First-principles data

According to r²SCAN, Hf4CN3 (space group R-3m) has an elongation of the crystal's equilibrium form of 1, a degree of flatness of the equilibrium particle shape of 1.01, an average surface energy γ_avg of the Wulff particle of 1.78 J/m2, a formation energy ΔE_f for a 5 nm crystallite of -1.531 eV atom⁻¹ and a sphericity (Wulff construction) of 0.83.
According to r²SCAN, Sc5Se7 (space group C2/m) has an elongation of the crystal's equilibrium form of 1.01, a degree of flatness of the equilibrium particle shape of 1.322, a dominant facet family's share of the equilibrium crystal shape (ECS) area of 51 %, an average surface energy γ_avg of the Wulff particle of 0.49 J/m2, a formation energy ΔE_f for a 5 nm crystallite of -1.804 eV atom⁻¹ and a sphericity (Wulff construction) of 0.85.
At the r2SCAN+D4 level, Sb4AsTe7 (space group P-3m1) shows an elongation of the crystal's equilibrium form of 1, a degree of flatness of the equilibrium particle shape of 1.89, a dominant facet family's share of the equilibrium crystal shape (ECS) area of 40 %, an average surface energy γ_avg of the Wulff particle of 0.22 J/m2, a formation energy ΔE_f for a 5 nm crystallite of 0.005 eV atom⁻¹ and a sphericity (Wulff construction) of 0.86.
At the r2SCAN+rVV10 level, TmCuS2 (space group Pnma) shows an elongation of the crystal's equilibrium form of 1.01, a degree of flatness of the equilibrium particle shape of 1.224, a dominant facet family's share of the equilibrium crystal shape (ECS) area of 30 %, an average surface energy γ_avg of the Wulff particle of 0.81 J/m2, a formation energy ΔE_f for a 5 nm crystallite of -1.490 eV atom⁻¹ and a sphericity (Wulff construction) of 0.92.
At the r²SCAN level, Ba8Nb7O24 (space group P3m1) (remark: with most of the surface rearranged) shows an elongation of the crystal's equilibrium form of 1, a degree of flatness of the equilibrium particle shape of 1.71, a dominant facet family's share of the equilibrium crystal shape (ECS) area of 47 %, an average surface energy γ_avg of the Wulff particle of 0.763 J/m2, a formation energy ΔE_f for a 5 nm crystallite of -3.044 eV atom⁻¹ and a sphericity (Wulff construction) of 0.84.
According to r²SCAN, Ta4AlC3 MAX phase has an elongation of the crystal's equilibrium form of 1.16, a degree of flatness of the equilibrium particle shape of 1, a dominant facet family's share of the equilibrium crystal shape (ECS) area of 48 %, an average surface energy γ_avg of the Wulff particle of 2.37 J/m2, a formation energy ΔE_f for a 5 nm crystallite of -0.413 eV atom⁻¹ and a sphericity (Wulff construction) of 0.92.
At the r2SCAN+rVV10 level, Hg3Te2S (space group Imm2) shows an elongation of the crystal's equilibrium form of 1.04, a degree of flatness of the equilibrium particle shape of 1.09, an average surface energy γ_avg of the Wulff particle of 0.268 J/m2, a formation energy ΔE_f for a 5 nm crystallite of -0.090 eV atom⁻¹ and a sphericity (Wulff construction) of 0.91.
At the r²SCAN level, Y2W3Si4 (space group Pnma) shows an elongation of the crystal's equilibrium form of 1.11, a degree of flatness of the equilibrium particle shape of 1.009, a dominant facet family's share of the equilibrium crystal shape (ECS) area of 21 %, an average surface energy γ_avg of the Wulff particle of 1.81 J/m2, a formation energy ΔE_f for a 5 nm crystallite of -0.305 eV atom⁻¹ and a sphericity (Wulff construction) of 0.95.
At the r²SCAN level, H-type lanthanum disilicate shows an elongation of the crystal's equilibrium form of 1.097, a degree of flatness of the equilibrium particle shape of 1.02, a dominant facet family's share of the equilibrium crystal shape (ECS) area of 32 %, an average surface energy γ_avg of the Wulff particle of 0.81 J/m2, a formation energy ΔE_f for a 5 nm crystallite of -3.394 eV atom⁻¹ and a sphericity (Wulff construction) of 0.83.
According to r²SCAN, UNiAs2 (space group P4/nmm) has an elongation of the crystal's equilibrium form of 1, a degree of flatness of the equilibrium particle shape of 1.1, an average surface energy γ_avg of the Wulff particle of 1.138 J/m2, a formation energy ΔE_f for a 5 nm crystallite of -0.606 eV atom⁻¹ and a sphericity (Wulff construction) of 0.95.
According to r²SCAN, Nb2OsB2 (space group P4/mnc) has an elongation of the crystal's equilibrium form of 1, a degree of flatness of the equilibrium particle shape of 1.02, a dominant facet family's share of the equilibrium crystal shape (ECS) area of 46 %, an average surface energy γ_avg of the Wulff particle of 2.872 J/m2, a formation energy ΔE_f for a 5 nm crystallite of -0.398 eV atom⁻¹ and a sphericity (Wulff construction) of 0.94.
At the r²SCAN level, Sc2Mg2Hf (space group I4/mmm) shows an elongation of the crystal's equilibrium form of 1, a degree of flatness of the equilibrium particle shape of 1.407, a dominant facet family's share of the equilibrium crystal shape (ECS) area of 34 %, an average surface energy γ_avg of the Wulff particle of 1.12 J/m2, a formation energy ΔE_f for a 5 nm crystallite of 0.182 eV atom⁻¹ and a sphericity (Wulff construction) of 0.90.
According to r2SCAN+rVV10, Na2Pb3I8 (space group C2/m) (remark: with most of the surface rearranged) has an elongation of the crystal's equilibrium form of 1.022, a dominant facet family's share of the equilibrium crystal shape (ECS) area of 55 %, an average surface energy γ_avg of the Wulff particle of 0.14 J/m2, a formation energy ΔE_f for a 5 nm crystallite of -0.875 eV atom⁻¹ and a sphericity (Wulff construction) of 0.77.
According to r²SCAN, InNbO4 (indium niobate) (space group P2/c) has an elongation of the crystal's equilibrium form of 1.27, a degree of flatness of the equilibrium particle shape of 1.15, a dominant facet family's share of the equilibrium crystal shape (ECS) area of 36 %, an average surface energy γ_avg of the Wulff particle of 1.077 J/m2, a formation energy ΔE_f for a 5 nm crystallite of -2.402 eV atom⁻¹ and a sphericity (Wulff construction) of 0.90.
At the r²SCAN level, karrooite (magnesium dititanate) shows an elongation of the crystal's equilibrium form of 1.14, a degree of flatness of the equilibrium particle shape of 1, a dominant facet family's share of the equilibrium crystal shape (ECS) area of 51 %, an average surface energy γ_avg of the Wulff particle of 0.90 J/m2, a formation energy ΔE_f for a 5 nm crystallite of -3.206 eV atom⁻¹ and a sphericity (Wulff construction) of 0.86.
According to r2SCAN+rVV10, ordered In0.5Ga0.5O (space group R-3m) has an elongation of the crystal's equilibrium form of 1, a degree of flatness of the equilibrium particle shape of 1.62, a dominant facet family's share of the equilibrium crystal shape (ECS) area of 27 %, an average surface energy γ_avg of the Wulff particle of 1.10 J/m2, a formation energy ΔE_f for a 5 nm crystallite of -1.587 eV atom⁻¹ and a sphericity (Wulff construction) of 0.89.
According to r2SCAN+rVV10, MgZnSn2As4 (space group I-4) has an elongation of the crystal's equilibrium form of 1.03, a degree of flatness of the equilibrium particle shape of 1, a dominant facet family's share of the equilibrium crystal shape (ECS) area of 32 %, an average surface energy γ_avg of the Wulff particle of 0.81 J/m2, a formation energy ΔE_f for a 5 nm crystallite of -0.151 eV atom⁻¹ and a sphericity (Wulff construction) of 0.96.
At the r2SCAN+rVV10 level, SrSn2As2 (space group R-3m) shows an elongation of the crystal's equilibrium form of 1, a degree of flatness of the equilibrium particle shape of 1.435, a dominant facet family's share of the equilibrium crystal shape (ECS) area of 46 %, an average surface energy γ_avg of the Wulff particle of 0.46 J/m2, a formation energy ΔE_f for a 5 nm crystallite of -0.544 eV atom⁻¹ and a sphericity (Wulff construction) of 0.85.
At the r2SCAN+rVV10 level, CaGe2 (calcium digermanide) (space group P-3m1) shows an elongation of the crystal's equilibrium form of 1.07, a degree of flatness of the equilibrium particle shape of 1, an average surface energy γ_avg of the Wulff particle of 0.834 J/m2, a formation energy ΔE_f for a 5 nm crystallite of -0.402 eV atom⁻¹ and a sphericity (Wulff construction) of 0.95.
At the r2SCAN+rVV10 level, chalcopyrite CdSiAs2 (space group I-42d) shows an elongation of the crystal's equilibrium form of 1, a degree of flatness of the equilibrium particle shape of 1, a dominant facet family's share of the equilibrium crystal shape (ECS) area of 52 %, an average surface energy γ_avg of the Wulff particle of 0.79 J/m2, a formation energy ΔE_f for a 5 nm crystallite of -0.037 eV atom⁻¹ and a sphericity (Wulff construction) of 0.927.
At the r2SCAN+rVV10 level, orthorhombic lanthanum indate (space group Pnma) shows an elongation of the crystal's equilibrium form of 1.03, a degree of flatness of the equilibrium particle shape of 1.01, an average surface energy γ_avg of the Wulff particle of 1.404 J/m2, a formation energy ΔE_f for a 5 nm crystallite of -2.706 eV atom⁻¹ and a sphericity (Wulff construction) of 0.93.
At the r²SCAN level, YNi3ZnAl (space group P2/m) shows an elongation of the crystal's equilibrium form of 1.09, a degree of flatness of the equilibrium particle shape of 1.1, an average surface energy γ_avg of the Wulff particle of 1.737 J/m2, a formation energy ΔE_f for a 5 nm crystallite of -0.289 eV atom⁻¹ and a sphericity (Wulff construction) of 0.96.
According to r2SCAN+rVV10, Pd3Pt4Al (space group I4/mmm) has an elongation of the crystal's equilibrium form of 1.02, a degree of flatness of the equilibrium particle shape of 1, an average surface energy γ_avg of the Wulff particle of 2.151 J/m2, a formation energy ΔE_f for a 5 nm crystallite of -0.127 eV atom⁻¹ and a sphericity (Wulff construction) of 0.94.
According to r²SCAN, MgSeO3 (space group Pnma) has an elongation of the crystal's equilibrium form of 1.02, a degree of flatness of the equilibrium particle shape of 1.48, a dominant facet family's share of the equilibrium crystal shape (ECS) area of 42 %, an average surface energy γ_avg of the Wulff particle of 0.47 J/m2, a formation energy ΔE_f for a 5 nm crystallite of -1.718 eV atom⁻¹ and a sphericity (Wulff construction) of 0.84.
At the r2SCAN+rVV10 level, Ti5Rh6In (space group P2/m) shows an elongation of the crystal's equilibrium form of 1.04, a degree of flatness of the equilibrium particle shape of 1.09, a dominant facet family's share of the equilibrium crystal shape (ECS) area of 30.3 %, an average surface energy γ_avg of the Wulff particle of 2.00 J/m2, a formation energy ΔE_f for a 5 nm crystallite of -0.542 eV atom⁻¹ and a sphericity (Wulff construction) of 0.91.
According to r²SCAN, Hf8C3N2 (space group C2/m) has an elongation of the crystal's equilibrium form of 1.01, a degree of flatness of the equilibrium particle shape of 1.037, a dominant facet family's share of the equilibrium crystal shape (ECS) area of 49 %, an average surface energy γ_avg of the Wulff particle of 2.05 J/m2, a formation energy ΔE_f for a 5 nm crystallite of -0.885 eV atom⁻¹ and a sphericity (Wulff construction) of 0.87.
According to r²SCAN, ordered Zr0.5Ti2.5N2 (space group C2/m) has an elongation of the crystal's equilibrium form of 1.01, a degree of flatness of the equilibrium particle shape of 1.023, a dominant facet family's share of the equilibrium crystal shape (ECS) area of 65 %, an average surface energy γ_avg of the Wulff particle of 1.70 J/m2, a formation energy ΔE_f for a 5 nm crystallite of -1.400 eV atom⁻¹ and a sphericity (Wulff construction) of 0.81.
According to r²SCAN, ScHfRu2 (space group Fm-3m) has an elongation of the crystal's equilibrium form of 1, a degree of flatness of the equilibrium particle shape of 1, a dominant facet family's share of the equilibrium crystal shape (ECS) area of 47 %, an average surface energy γ_avg of the Wulff particle of 2.486 J/m2, a formation energy ΔE_f for a 5 nm crystallite of -0.448 eV atom⁻¹ and a sphericity (Wulff construction) of 0.97.
At the r²SCAN level, MgCo6P4 (space group P-6m2) shows an elongation of the crystal's equilibrium form of 1, a degree of flatness of the equilibrium particle shape of 1.14, an average surface energy γ_avg of the Wulff particle of 1.733 J/m2, a formation energy ΔE_f for a 5 nm crystallite of -0.384 eV atom⁻¹ and a sphericity (Wulff construction) of 0.94.
According to r²SCAN, Mn3Al9Ge (space group P63/mmc) has an elongation of the crystal's equilibrium form of 1, a degree of flatness of the equilibrium particle shape of 1, a dominant facet family's share of the equilibrium crystal shape (ECS) area of 36 %, an average surface energy γ_avg of the Wulff particle of 1.302 J/m2, a formation energy ΔE_f for a 5 nm crystallite of -0.026 eV atom⁻¹ and a sphericity (Wulff construction) of 0.98.
According to r²SCAN, Ti6Sn2As (space group P-62m) has an elongation of the crystal's equilibrium form of 1, a degree of flatness of the equilibrium particle shape of 1.08, a dominant facet family's share of the equilibrium crystal shape (ECS) area of 51.2 %, an average surface energy γ_avg of the Wulff particle of 1.74 J/m2, a formation energy ΔE_f for a 5 nm crystallite of -0.325 eV atom⁻¹ and a sphericity (Wulff construction) of 0.96.
According to r2SCAN+rVV10, YWB4 (space group Pbam) has an elongation of the crystal's equilibrium form of 1.05, a degree of flatness of the equilibrium particle shape of 1.04, a dominant facet family's share of the equilibrium crystal shape (ECS) area of 36 %, an average surface energy γ_avg of the Wulff particle of 2.855 J/m2, a formation energy ΔE_f for a 5 nm crystallite of -0.408 eV atom⁻¹ and a sphericity (Wulff construction) of 0.94.